{"formula": "GaN", "case": "Ir_{Ga} defect, charge +2", "xc": "r2SCAN", "separation between the iridium atom and each of its 3 nearest nitrogen atoms [Å]": 1.94, "Ir–N stretching force constant for the 3 nearest N neighbors [eV/Å²]": 12.6, "interatomic distance r(Ir–N) to the 4th closest N atom [Å]": 1.98, "spring constant along the line from iridium to the 4th closest nitrogen atom [eV/Å²]": 10.7}